{"formula": "tetragonal Ag1 Rh2 Y3", "sg": "#123", "case": "biaxially strained by +1.5% in the (001) plane, cell otherwise fixed", "xc": "GGA-PBEsol", "avg. in-plane stress (+ = tension) [GPa]": 3.136}
{"formula": "La4Se3O4", "sg": "Amm2", "case": "-2.4% biaxial strain in the (010) plane", "xc": "AM05", "avg. in-plane stress (+ = tension) [GPa]": -3.797}